First-principles data

Within r²SCAN+rVV10, C6H8CuN10O2 [P21/c] is found to have a per-atom electron population of the occupied N(2p) states of 3.4, a centroid of the occupied N 2p PDOS (E_VBM = 0) of -5.04 eV, a per-atom electron population of the occupied H(1s) states of 0.6 and a centroid of the occupied H 1s PDOS (E_VBM = 0) of -6.02 eV.
Within r²SCAN+rVV10, C30H32N2O8 [P-1] is found to have a per-atom electron population of the occupied N(2p) states of 3.4 and a centroid of the occupied N 2p PDOS (E_VBM = 0) of -6.40 eV.
IrTlPbH6 [No. 156] was studied in r²SCAN, where its per-atom electron population of the occupied Pb(6s) states equals 1.9, its centroid of the occupied Pb 6s PDOS (E_VBM = 0) equals -6.39 eV, its per-atom electron population of the occupied Pb(6p) states equals 1.6, its centroid of the occupied Pb 6p PDOS (E_VBM = 0) equals -2.95 eV, its per-atom electron population of the occupied H(1s) states equals 1.1 and its centroid of the occupied H 1s PDOS (E_VBM = 0) equals -3.21 eV.
Within r²SCAN+U, TaV2O6 [No. 1] is found to have a per-atom electron population of the occupied Ta(5d) states of 2.3, a centroid of the occupied Ta 5d PDOS (E_VBM = 0) of -5.40 eV, a per-atom electron population of the occupied V(3d) states of 3.0, a centroid of the occupied V 3d PDOS (E_VBM = 0) of -3.05 eV, a per-atom electron population of the occupied O(2p) states of 4.9 and a centroid of the occupied O 2p PDOS (E_VBM = 0) of -4.31 eV.
Within r²SCAN, Cu2HfGa [P63/mmc] is found to have a per-atom electron population of the occupied Cu(3d) states of 9.6, a Cu 3d-band center vs. EF (occupied states) of -3.81 eV, a per-atom electron population of the occupied Hf(5d) states of 3.2, a Hf 5d-band center vs. EF (occupied states) of -2.63 eV, a per-atom electron population of the occupied Ga(4s) states of 1.2 and a Ga 4s-band center vs. EF (occupied states) of -7.27 eV.
Within r²SCAN, CsLiMnS2 [No. 119] is found to have a per-atom electron population of the occupied Cs(5p) states of 6.0, a centroid of the occupied Cs 5p PDOS (E_VBM = 0) of -8.47 eV, a per-atom electron population of the occupied Mn(3d) states of 5.4, a centroid of the occupied Mn 3d PDOS (E_VBM = 0) of -2.35 eV, a per-atom electron population of the occupied S(3p) states of 5.2 and a centroid of the occupied S 3p PDOS (E_VBM = 0) of -2.32 eV.
Within r²SCAN, AgSF [No. 2] is found to have a per-atom electron population of the occupied Ag(4d) states of 9.7, an Ag 4d-band center vs. EF (occupied states) of -3.13 eV, a per-atom electron population of the occupied S(3p) states of 3.9, a S 3p-band center vs. EF (occupied states) of -4.39 eV, a per-atom electron population of the occupied F(2p) states of 5.7 and a F 2p-band center vs. EF (occupied states) of -3.35 eV.
Hf3Co [Imm2] was studied in r²SCAN, where its per-atom electron population of the occupied Hf(5d) states equals 3.1, its Hf 5d-band center vs. EF (occupied states) equals -1.75 eV, its per-atom electron population of the occupied Co(3d) states equals 7.8 and its Co 3d-band center vs. EF (occupied states) equals -2.09 eV.
Within r²SCAN, K4Pb3O8 [No. 166] is found to have a per-atom electron population of the occupied K(3p) states of 5.9, a centroid of the occupied K 3p PDOS (E_VBM = 0) of -11.92 eV, a per-atom electron population of the occupied Pb(6s) states of 1.0, a centroid of the occupied Pb 6s PDOS (E_VBM = 0) of -6.52 eV, a per-atom electron population of the occupied Pb(6p) states of 0.9 and a centroid of the occupied Pb 6p PDOS (E_VBM = 0) of -2.75 eV.
Sr2Ge2Bi [No. 65] was studied in r²SCAN+rVV10, where its per-atom electron population of the occupied Ge(4s) states equals 1.5, its Ge 4s-band center vs. EF (occupied states) equals -8.54 eV, its per-atom electron population of the occupied Ge(4p) states equals 3.2, its Ge 4p-band center vs. EF (occupied states) equals -2.69 eV, its per-atom electron population of the occupied Bi(6s) states equals 1.8 and its Bi 6s-band center vs. EF (occupied states) equals -10.76 eV.
Within r²SCAN+rVV10, Ba2MgSb2 [No. 72] is found to have a per-atom electron population of the occupied Ba(5p) states of 6.0, a centroid of the occupied Ba 5p PDOS (E_VBM = 0) of -13.59 eV, a per-atom electron population of the occupied Sb(5s) states of 1.8, a centroid of the occupied Sb 5s PDOS (E_VBM = 0) of -8.26 eV, a per-atom electron population of the occupied Sb(5p) states of 5.0 and a centroid of the occupied Sb 5p PDOS (E_VBM = 0) of -1.36 eV.
Within r²SCAN, BaCa6Mg2 [P4/mmm] is found to have a per-atom electron population of the occupied Ba(5p) states of 6.0 and a Ba 5p-band center vs. EF (occupied states) of -14.54 eV.
Within r²SCAN, Y3MgRh8 [No. 160] is found to have a per-atom electron population of the occupied Y(4d) states of 2.0, an Y 4d-band center vs. EF (occupied states) of -2.56 eV, a per-atom electron population of the occupied Rh(4d) states of 8.3 and a Rh 4d-band center vs. EF (occupied states) of -2.55 eV.
Ru5CuGa6 [No. 71] was studied in r²SCAN, where its per-atom electron population of the occupied Ru(4d) states equals 7.5, its Ru 4d-band center vs. EF (occupied states) equals -2.11 eV, its per-atom electron population of the occupied Cu(3d) states equals 9.7, its Cu 3d-band center vs. EF (occupied states) equals -3.32 eV, its per-atom electron population of the occupied Ga(4s) states equals 1.0 and its Ga 4s-band center vs. EF (occupied states) equals -7.53 eV.
CaLaMgGa [No. 216] was studied in r²SCAN, where its per-atom electron population of the occupied Ga(4p) states equals 2.8 and its Ga 4p-band center vs. EF (occupied states) equals -1.45 eV.
Within r²SCAN, Mn3Co4Ga [No. 139] is found to have a per-atom electron population of the occupied Mn(3d) states of 5.8, a Mn 3d-band center vs. EF (occupied states) of -2.18 eV, a per-atom electron population of the occupied Co(3d) states of 7.9, a Co 3d-band center vs. EF (occupied states) of -1.78 eV, a per-atom electron population of the occupied Ga(4s) states of 1.3 and a Ga 4s-band center vs. EF (occupied states) of -7.41 eV.
La3RhC4 [C2/m] was studied in r²SCAN, where its per-atom electron population of the occupied C(2p) states equals 3.0 and its C 2p-band center vs. EF (occupied states) equals -4.89 eV.
Sc4FeTe [No. 15] was studied in r²SCAN, where its per-atom electron population of the occupied Sc(3d) states equals 1.9, its Sc 3d-band center vs. EF (occupied states) equals -1.50 eV, its per-atom electron population of the occupied Fe(3d) states equals 6.9, its Fe 3d-band center vs. EF (occupied states) equals -2.19 eV, its per-atom electron population of the occupied Te(5s) states equals 1.7 and its Te 5s-band center vs. EF (occupied states) equals -12.77 eV.
La2PtCuAu [No. 11] was studied in r²SCAN, where its per-atom electron population of the occupied Cu(3d) states equals 9.7, its Cu 3d-band center vs. EF (occupied states) equals -2.67 eV, its per-atom electron population of the occupied Au(5d) states equals 9.6 and its Au 5d-band center vs. EF (occupied states) equals -5.00 eV.
Pd2BiTe [Pbcm] was studied in r²SCAN, where its per-atom electron population of the occupied Pd(4d) states equals 9.3, its Pd 4d-band center vs. EF (occupied states) equals -3.09 eV, its per-atom electron population of the occupied Bi(6s) states equals 1.8, its Bi 6s-band center vs. EF (occupied states) equals -11.01 eV, its per-atom electron population of the occupied Bi(6p) states equals 3.1 and its Bi 6p-band center vs. EF (occupied states) equals -3.27 eV.
Within r²SCAN, olivine-type NaSmGeO4 is found to have a per-atom electron population of the occupied Sm(5d) states of 1.2, a centroid of the occupied Sm 5d PDOS (E_VBM = 0) of -2.19 eV, a per-atom electron population of the occupied Ge(4s) states of 0.6, a centroid of the occupied Ge 4s PDOS (E_VBM = 0) of -6.02 eV, a per-atom electron population of the occupied Ge(4p) states of 1.0 and a centroid of the occupied Ge 4p PDOS (E_VBM = 0) of -3.24 eV.
Within r²SCAN+rVV10, Cs2OsBr2F4 [No. 69] is found to have a per-atom electron population of the occupied Cs(5p) states of 6.0, a centroid of the occupied Cs 5p PDOS (E_VBM = 0) of -8.06 eV, a per-atom electron population of the occupied Os(5d) states of 5.7, a centroid of the occupied Os 5d PDOS (E_VBM = 0) of -3.71 eV, a per-atom electron population of the occupied Br(4p) states of 5.4 and a centroid of the occupied Br 4p PDOS (E_VBM = 0) of -2.96 eV.
Fe2PdCl8 [No. 12] was studied in r²SCAN+U+rVV10, where its per-atom electron population of the occupied Fe(3d) states equals 5.8, its centroid of the occupied Fe 3d PDOS (E_VBM = 0) equals -5.81 eV, its per-atom electron population of the occupied Pd(4d) states equals 8.8, its centroid of the occupied Pd 4d PDOS (E_VBM = 0) equals -1.69 eV, its per-atom electron population of the occupied Cl(3p) states equals 5.4 and its centroid of the occupied Cl 3p PDOS (E_VBM = 0) equals -2.35 eV.
Within r²SCAN+U, Rb2Pu3TiO12 [No. 148] is found to have a per-atom electron population of the occupied Ti(3d) states of 1.8, a centroid of the occupied Ti 3d PDOS (E_VBM = 0) of -3.59 eV, a per-atom electron population of the occupied O(2p) states of 4.5 and a centroid of the occupied O 2p PDOS (E_VBM = 0) of -2.80 eV.